DFT results

Task: estimate the HISS result for the Hf–C complex (Hf_Si–C_Si) in beta-trisilicon tetranitride (net spin 1 μB at charge -1 and 0 μB at charge -2) (remark: it has rearranged away from the named sites; such values missed their lab check).
Answer: vertical emission energy for radiative capture of an electron by the defect in charge state -1 0.24 eV, Franck-Condon photoionization energy for electron release from charge -2 5.45 eV, vertical luminescence energy for valence-band hole capture, initial defect charge -2 1.17 eV and vertical valence-band-to-defect transition energy, initial charge -1 6.38 eV

Q: What does r2SCAN+rVV10 give for a gain peak (mostly the bend of OH bonded to Hf and Si) in the infrared difference spectrum (after less before, reacting groups only, field normal to the surface, 20 cm-1 line width) of the step O-HfBr3* + H → O-HfBr2* + HBr (earlier: HfBr4 binds at O-H and loses Br as HBr) on α-cristobalite SiO2(101) with 4.9 single silanols per nm² (1.6 nm² cell) (remark: such values missed their lab check in r2SCAN+rVV10; the product may have lower forms)?
A: The harmonic vibrational wavenumber ν̃ is 1112 cm-1.

Q: What does r2SCAN+rVV10 + transition-state theory with a kT/h prefactor give for V_O near the interface of SiO2 on Si0.5Ge0.5(001), Si0.5Ge0.5 lattice-matched in plane to Si (2.0 Å into the amorphous SiO2 from interface 1, total charge 0, reaction: Si-Si + H2 → Si-H + H-Si) (remark: one path at one site in one model; may include a change elsewhere in the stack; not checked against measurements)?
A: The log10 of the ZPE-corrected forward rate constant in s⁻¹ at 125 °C is -9.7, the log10 of the ZPE-corrected forward rate constant in s⁻¹ at 400 °C is -0.2, the log10(k_reverse [s⁻¹]) at 125 °C, incl. ZPE is -15.1 and the log10(k_reverse [s⁻¹]) at 400 °C, incl. ZPE is -3.4.

Task: estimate the rev-vdW-DF2//r2SCAN+rVV10 result for the etch step (*Si)2CCl2 + Cl(g) → (*Si)CCl3 + *Si• (Cl• breaking the C-Si back bond, from the C side; once the site has reacted with 1 Cl2; C in place of the reacting Si atom) on Si(100)-(2×1) surface with every surface dimer terminated by one Cl per atom (1.18 nm² cell) (remark: not checked against measurements; includes the strain of a crowded layer; other bonds change too; without the halogen atom's spin-orbit coupling).
Answer: ΔE from the separated reactants to the product -2.52 eV

Task: estimate the DFT (r2SCAN) result for ZrO2:Nd (6.25 cat%) in the monoclinic P21/c phase with compensating V_O on 1.56% of sites (clamped to the polar phase's (001) plane at -2% biaxial strain, in its own lowest orientation, one quasi-random Zr30Nd2O63 cell) (remark: not checked against measurements).
Answer: short lattice constant of the pseudocubic cell 4.994 angstrom, middle pseudocubic lattice parameter 5.205 angstrom and longest pseudocubic lattice constant 5.410 angstrom

Q: What does r2SCAN+rVV10 give for the reaction SiH2(g) + NH2* → NH(SiH3)* (insertion in a surface bond) at a surface In atom on otherwise H-terminated InN(0001) (H on three top atoms in four, a neighbouring In bears H, 1.30 nm² cell) (remark: not checked against measurements; a structure isn't fully relaxed; the surface rearranged as it relaxed)?
A: The E_ads of the unreacted molecule (negative = bound) is -3.83 eV and the ΔE_rxn from the separated reactants to the product is -3.07 eV.

Q: What does RPBE//r2SCAN+rVV10 give for the removal of one surface atom as CH2(g) on H-saturated diamond(100)-(2×1) (one H per dimer atom) bearing 3.0 adsorbed HCl per nm² (1.01 nm² cell) (remark: not checked against measurements; a rebuilt layer, which a real surface needn't reach; an upper bound)?
A: The removal energy at the easiest site found, with any ligands taken from the surface is 5.01 eV.

Q: What does rev-vdW-DF2 give for CH2 adsorbed on Si-terminated tetragonal WSi2(112) precovered with 4.8 CH3 per nm² (1.24 nm² cell) (remark: this method missed its lab check on clean surfaces)?
A: The reaction energy of formation from gaseous CH4 and gaseous H2 is 0.93 eV.

Q: What does hybrid DFT (HSE06) give for substitutional NO at the Se site in a freestanding InSe monolayer (remark: not checked against measurements)?
A: The formation energy when neutral (from N2 gas, O2 gas and solid Se) is 1.71 eV.

Q: What does RPBE//rev-vdW-DF2 give for CH3CC adsorbed on Al-terminated Ni2Al3(10-11) (remark: the same calculation in rev-vdW-DF2 missed its lab check)?
A: The reaction energy of formation from gaseous CH4 and gaseous H2 is 3.86 eV.

Q: What does rev-vdW-DF2 give for adsorbed Co(CH2CHCH2)(CO)3 splitting into adsorbed Co(CH2CHCH2)(CO)2 and adsorbed CO on the Si-terminated (111) facet of CoSi2, precovered with 6.1 CH2CHCH2 nm⁻² (1.49 nm² cell) (remark: the surface itself rearranges; a lower path may have been missed)?
A: The d_TS(Co-C), breaking bond is 3.12 angstrom, the ν‡ (magnitude of the imaginary frequency, fixed slab) is 50 cm-1, the q_ads(TS), net Bader charge is -0.02 e and the ZPVE correction to the forward barrier height is -0.08 eV.

Q: What does hybrid DFT (HSE06) give for N on O's site next to N on O's site in InGaZnO4 (P2/m) (Ga and Zn ordered in rows, charge -1, spin 1/2, on the O site with 2 Ga and 2 Zn at a mean 2.03 Å and the O site with 2 Ga and 2 Zn at a mean 2.03 Å, about C1 symmetry, nucleus: Ga with 2 N at 1.87 to 1.94 Å and 2 O at 1.90 to 1.98 Å, 1.94 Å from the atom with the most spin) (remark: the isotropic part lacks core polarization)?
A: The isotropic hyperfine parameter a(⁶⁹Ga) is -97.8 MHz and the b(⁶⁹Ga) (axial hf term, A∥ = a + 2b) is -1.64 MHz.

Q: What does r2SCAN+rVV10 give for the reaction H(surface) + 1/2 Br2(g) → Br(surface) + 1/2 H2(g) on Br-for-H exchanged 4H-SiC(000-1) (1.0 per nm²) starting from one H on every top C (0.98 nm² cell) (remark: this method missed its lab check on metals; on the hexagonally stacked one of this polytype's two terraces)?
A: The cumulative average reaction energy up to this coverage, starting from zero is -0.05 eV.

Q: What does DFT (r2SCAN) give for an O atom (bonded to 3 In; 3.61 Å from the defect) at interstitial H (charge +1; as a hydroxyl; nearest metals Zn at 2.3 Å, In at 2.6 Å, In at 2.7 Å, In at 2.8 Å and In at 3.0 Å) in non-crystalline In-Zn oxide of metal composition In:Zn = 2:1 (remark: such values missed their lab check; a learned potential made the glass)?
A: The ¹⁷O quadrupole coupling C_Q (eQV_zz/h) is 4.68 MHz and the asymmetry parameter η of the electric field gradient tensor is 0.63.

Task: estimate the r2SCAN with semicore states result for an O atom (bonded to 2 In and 2 Zn at 1.97 to 2.18 Å) in amorphous 2:1:2 indium-gallium-zinc oxide (defect-free, quenched sample 7) (remark: such values missed their lab check; a learned potential made the glass).
Answer: ¹⁷O quadrupole coupling C_Q (eQV_zz/h) -1.86 MHz

Task: estimate the DFT (r2SCAN) result for the Sn–Be complex (Sn_Ga–Be_Ga) in zinc-blende gallium monoarsenide (F-43m) (charge 0, atom: Be with 4 As at 2.29 to 2.30 Å, part of the defect).
Answer: ground-state partial charge on beryllium from Bader analysis 1.54 e

Task: estimate the r2SCAN+rVV10 result for the reaction N-H* + Hf(NMe2)4 → N-Hf(NMe2)3* + HNMe2 (first ligand exchange) on TaN(0001) (θ phase), NH-terminated with every next-layer N site filled by NH (0.89 nm² cell) (remark: crowded by its periodic images; its electronic state is in doubt).
Answer: ZPE(TS) − ZPE(adsorbed state) -0.13 eV and zero-point correction to E_TS, with the separated reactants as the zero of energy -0.12 eV

Task: estimate the PBEsol ΔSCF on r2SCAN+rVV10 geometries result for a Hf atom (bonded to 4 N, and to O of the surface) of intact adsorbed Hf(NMe2)4 on clean hexagonal La2O3(0001) (coverage 0.83 per nm²) (remark: not checked against measurements; a little less sure, as it converged slowly; less sure for a transition metal in a compound).
Answer: ΔBE(Hf 4f7/2) vs. Hf bound to 4 N in Hf(NMe2)4(g) -0.32 eV

Task: estimate the hybrid DFT (HSE06) result for the vacancy–W complex (Vac_Hf–W_Hf) in monoclinic hafnium(IV) oxide (charge -1, spin 1/2, about C1 symmetry, nucleus: O with 4 Hf at 2.12 to 2.25 Å, 2.74 Å from the atom with the most spin) (remark: this charge is never the stable one).
Answer: isotropic part of the ¹⁷O hyperfine tensor -4.04 MHz, ¹⁷O anisotropic hfi parameter (A∥ − a)/2 -3.24 MHz, eQV_zz/h at the ¹⁷O nucleus -0.59 MHz, η_Q 0.28, atomic spin population (Voronoi partitioning) 0.016 electrons and N_s↑ − N_s↓ in the atom's PAW sphere 0.001 electrons

Task: estimate the rev-vdW-DF2 result for HCOOH* → CHOH* + O* on Ru(0001) precovered with 1.3 hfac nm⁻² (1.59 nm² cell, hfac: hexafluoroacetylacetonate) (remark: not checked against measurements; an adsorbed state may be short-lived).
Answer: ΔE_r (each adsorbed species calculated separately) -0.56 eV

Task: estimate the DD-RSH-CAM result for Sn at the S position in galena (lead monosulfide) (Fm-3m) (remark: a further charge may be stable; a charge may not be stable; this method missed its lab check).
Answer: highest stable charge q 4 e

Q: What does PBEsol on r2SCAN+rVV10 geometries give for an orthorhombic (Pca2_1) Hf0.5Zr0.5O2(111) ferroelectric capacitor with Ru(0001) electrodes at zero bias (6 cation planes thick, ordered alloy, hcp Ru strained to fit the film, abrupt single-domain model, polarization counted from cubic fluorite, with Al in place of the metal of the electrode's first plane at its top interface, polarized toward the top interface) (remark: not checked against measurements)?
A: The modification-induced shift of the top electron barrier height relative to the unmodified interface is -0.60 eV.

Task: estimate the rev-vdW-DF2 result for an ordered monolayer of the thiol C11H25NS (R-SH → RS* + ½ H2, R = 11-aminoundecyl) on bare Ag(111) surface (remark: not checked against measurements; without the metal adatoms that real thiolates bind; a small difference, which magnifies errors).
Answer: reaction energy ΔE_r per molecule inserted into the monolayer (from 3.97 to 4.63 molecules/nm², negative if downhill) -1.7 eV and reaction energy ΔE_r per molecule inserted into the monolayer (from 4.63 to 5.56 molecules/nm², negative if downhill) -1.5 eV

Q: What does PBEsol on r2SCAN+rVV10 geometries give for NaCl-type MgO supercell (16 f.u.) with 2 Sc substituting for Mg and 2 N substituting for O (lowest arrangement found, stress-free, space group Fmmm, pseudocubic axes a ≤ b ≤ c) (remark: this method missed its lab check)?
A: The optical dielectric constant ε_opt (E ∥ a) is 3.57, the ion-clamped dielectric constant along b is 3.76 and the clamped-ion dielectric constant in the c direction is 3.76.

Task: estimate the RPBE on rescaled r2SCAN geometries result for B trapped at a vacancy of Si in niobium disilicide (P6_222) (B next to 7 Si and 5 Nb, including the vacancy's formation, B taken from α-rhombohedral B, removed Si referred to the pure element) (remark: not checked against measurements).
Answer: dissolution energy neglecting zero-point vibrations 1.61 eV

Q: What does DFT (r2SCAN) give for cleavage through a sheet of S on Cu sites in the (111) plane of copper (Fm-3m) (9.04 S per nm² or 1 per 2 primitive cells of the plane, neutral cell, cut between atomic planes 2.06 Å apart)?
A: The cleavage stress σ at an opening of 0.25 Å (unrelaxed) is 8.44 GPa, the cleavage stress σ at an opening of 0.39 Å (unrelaxed) is 9.14 GPa, the cleavage stress σ at an opening of 0.45 Å (unrelaxed) is 9.10 GPa, the cleavage stress σ at an opening of 0.65 Å (unrelaxed) is 8.20 GPa, the cleavage stress σ at an opening of 0.9 Å (unrelaxed) is 6.72 GPa and the cleavage stress σ at an opening of 1.4 Å (unrelaxed) is 4.12 GPa.

Q: What does ωB97X-D3(BJ) give for an intermediate of the gas-phase reaction Ru(EtCp)(dmpd) + Si(NH2)4 → Ru(EtCp)(NH2) + Si(NH2)3(CH(C(CH2)(CH3))2) (singlet, with both the old and the new bonds; second reactant: a molecular model of an amino group; surface modeled: silicon nitride; dmpd: 2,4-dimethylpentadienyl)?
A: The Si-C internuclear distance for the bond formed in going from reactants to products is 1.92 angstrom and the Mayer bond order for the silicon–carbon bond established in the course of the reaction is 0.95.

Q: What does ωB97M-V//ωB97X-D3(BJ) give for the gas-phase ligand exchange NiCl2 + Al(N(CH3)2)3 → Ni(N(CH3)2)Cl + Al(N(CH3)2)2Cl (remark: not checked against measurements)?
A: The ΔH_rxn at 298 K is -20.6 kJ mol⁻¹, the ΔG of reaction at 100 °C and 1 bar is -34.6 kJ mol⁻¹, the ΔG of reaction at 200 °C and 1 bar is -38.5 kJ mol⁻¹, the ΔG of reaction at 300 °C and 1 bar is -42.4 kJ mol⁻¹ and the ΔG of reaction at 400 °C and 1 bar is -46.3 kJ mol⁻¹.

Q: What does hybrid DFT (HSE06) give for a Si vacancy near the interface of pseudomorphic Ge on Si(001) (2.1 Å into the Si from interface 1, at a site bonded to 4 Si) (remark: one site in one model)?
A: The net spin moment, q = -2 is 0.00 Bohr magnetons and the shortest Si–Si internuclear distance across the vacancy with defect charge q = -2 is 2.52 angstrom.

Q: What does RPBE give for a single Ta adatom at a close-packed step of fcc Co(100) (remark: the same calculation in r2SCAN+rVV10 missed its lab check on metal adatoms; one such structure, met by chance)?
A: The ΔE_ads relative to the free atom, after incorporation into or rearrangement of the surface is -7.043 eV.

Q: What does ωB97M-V//ωB97X-D3(BJ) give for an intermediate of the gas-phase ligand exchange RhF6 + SiCl4 → RhClF5 + SiCl3F (quartet, whose only reacting bonds are the old Rh-F and the new Si-F) (remark: not checked against measurements)?
A: The relative enthalpy ΔH at 298 K (isolated reactants taken as zero) is -105.8 kJ mol⁻¹.

Task: estimate the LAK on r2SCAN geometries result for an O atom (bonded to 3 Ga at 1.82 to 2.04 Å) in non-crystalline Ga-Zn oxide of metal composition Ga:Zn = 5:1 (defect-free, quenched sample 7) (remark: such values missed their lab check; a learned potential made the glass).
Answer: ¹⁷O quadrupole coupling C_Q (eQV_zz/h) 4.52 MHz